Computed values

2×1 Si(001) surface (clean except at the reaction site), band of the Ge-Cl stretch of Cl bonded to Ge (one mode per cell) at the reacting site before the step Cl* + H* → HCl(g) (at the two atoms of one dimer (Ge-Cl and Ge-H)), cell area 2.4 nm²
functional: DFT-PBEsol
remark: not checked against measurements
IR intensity per cell from the dynamic dipole normal to the surface: 15 km/mol

(101) surface of α-cristobalite SiO2 with 4.9 Q³ silanols/nm², band of the Si-O stretch of OH bonded to Si (mixed with the motion of the slab's own bonds; one mode per cell) at the reacting site after the step O-H* + Ru(EtCp)(dmpd) → O-Ru(EtCp)* + Hdmpd (dmpd = 2,4-dimethylpentadienyl), cell area 1.6 nm²
functional: DFT-PBEsol
remark: not checked against measurements; the product may have lower forms
IR intensity per cell from the dynamic dipole normal to the surface: 44 km/mol

(0001) face of beta-Si3N4 carrying 6.0 NH2 sites and 6.0 NH sites per nm², band of the scissor of NH2 bonded to Si (2 modes per cell) at the reacting site before the step N-H* + SiMe2(NMe2)2 → N-SiMe(NMe2)2* + CH4, cell area 1.5 nm²
functional: DFT-PBEsol
remark: not checked against measurements; rough, from few k-points
infrared intensity per cell, sum of the two in-plane polarizations: 14 km/mol

hydroxylated monoclinic HfO2(-111) slab carrying 2.3 bridging and 2.3 terminal OH groups per square nanometer, band of the bend of OH bonded to two Hf (the lower in wavenumber of 2 such; 2 modes per cell) at the reacting site before the step O-H* + HfCl4 → O-HfCl3* + HCl, cell area 1.3 nm²
functional: rev-vdW-DF2
remark: not checked against measurements
IR intensity per cell from the dynamic dipole normal to the surface: 49 km/mol